When the fourth transition state in the aqueous cleavage of the Ta-O bond of TaO(OH)2-OTaO(OH)2 (a cluster model of Ta2O5) by acetic acid (3 further explicit waters, etchant at 1 mol/L, a path on which the metal first binds the new group; at this point: Ta-O breaks) is calculated with B3LYP-D4/C-PCM, the internuclear distance of the scissile Ta–O bond to the leaving group is 2.978 Å and the imaginary frequency magnitude is 96 cm-1.